crystal, case, functional, remark, result
Si self-diffusion along the Σ5 (310)[001] symmetric tilt grain boundary in diamond-cubic Si, with charge 0, r²SCAN, not checked against measurements, Q along [001] (formation + migration) 3.38 eV; Q along [1-30] (formation + migration) 3.30 eV
amorphous In-Ga-Zn oxide (In:Ga:Zn = 1:4:1), "Ga atom (with a share of the trapped electrons; neighbours O at 1.88, 1.94, 1.96 and 2.03 Å; nearest metal Ga at 2.57 Å; 4.29 Å from the defect) at interstitial H (charge -1; as a hydroxyl; nearest metals Ga at 2.4 Å, In at 2.4 Å, Ga at 2.5 Å, Zn at 2.6 Å and Ga at 2.7 Å)", r²SCAN, "such values missed their lab check; a learned potential made the glass; metals trap two of the electrons, and in HSE06 such forms are almost never as stable as charge +1", ⁷¹Ga quadrupole coupling constant (C_Q) 10.3 MHz; electric-field-gradient (EFG) asymmetry η 0.40